Within rev-vdW-DF2, the band of the antisymmetric Si-O stretch of O bonded to two Si (one mode per cell) at the reacting site before the step O-SiMe3* + Al2Me6 → O-Al2Me5* + SiMe4 (earlier: SiMe3(NMe2) binds at O-H and loses NMe2 as HNMe2) on hydroxylated α-cristobalite SiO2(101) (single silanols, 4.9 OH/nm²) (1.6 nm² cell) is found to have a mean bond length ⟨r⟩ of the stretching bonds of 1.640 Å.